{"compound": "Mo2GaC MAX phase", "method": "DFT (PBE)", "density of states within about 0.4 eV of the Fermi energy [states/eV per atom]": 0.570}
{"compound": "C1 Hf2 N3 Zr2", "space_group": "No. 160", "system": "substitutional Bi impurity at the Zr site (Bi(Zr)) (next to 3 C and 3 N), 1-in-8 replacement", "method": "DFT (PBEsol)", "density of states within about 0.4 eV of the Fermi energy [states/eV per atom]": 0.275}
{"compound": "As2 Ga2 In1 Sb1", "space_group": "No. 156", "system": "neutral Ga self-interstitial (Ga(i)), 24-atom simulation cell", "method": "PBE+D3", "density of states within about 0.4 eV of the Fermi energy [states/eV per atom]": 0.118}
{"compound": "SiC", "space_group": "Pm", "method": "DFT (PBE)", "density of states within about 0.4 eV of the Fermi energy [states/eV per atom]": 0.130}
{"compound": "Ag3 Au2 Ni3 Sn4", "space_group": "No. 10", "method": "r2SCAN meta-GGA", "density of states within about 0.4 eV of the Fermi energy [states/eV per atom]": 0.368}
{"compound": "TaMoN2", "space_group": "P-3m1", "system": "C substituting for N, 5.56% C", "method": "DFT (PBE)", "density of states within about 0.4 eV of the Fermi energy [states/eV per atom]": 0.374}
{"compound": "Co1 Fe8 Ni7", "space_group": "No. 10", "method": "DFT (PBE)", "density of states within about 0.4 eV of the Fermi energy [states/eV per atom]": 0.775, "spin polarization near the Fermi level [%]": -37.15, "maximum spin magnetic moment on a single atom [Bohr magnetons]": 2.729}
{"compound": "Zr4Al2CN", "space_group": "P-3m1", "system": "neutral Al vacancy, 32-atom cell", "method": "DFT (PBE)", "density of states within about 0.4 eV of the Fermi energy [states/eV per atom]": 0.463}
{"compound": "Zr4C3N", "space_group": "Pm-3m", "system": "neutral N vacancy, 32-atom cell", "method": "r2SCAN meta-GGA", "density of states within about 0.4 eV of the Fermi energy [states/eV per atom]": 0.221}
{"compound": "Ga5As2Sb3", "space_group": "R3m", "system": "Ge substituting for Ga (site 4 of 5), 20% Ge", "method": "r2SCAN meta-GGA", "density of states within about 0.4 eV of the Fermi energy [states/eV per atom]": 0.257}
{"compound": "Be4 Ni1 Si1", "space_group": "No. 216", "method": "DFT (PBEsol)", "remark": "doubtful", "density of states within about 0.4 eV of the Fermi energy [states/eV per atom]": 0.253}
{"compound": "C5 Nb3 Ta2", "space_group": "No. 166", "system": "substitutional W impurity at the Ta site (W(Ta)), 1-in-8 replacement", "method": "r2SCAN meta-GGA", "density of states within about 0.4 eV of the Fermi energy [states/eV per atom]": 0.337}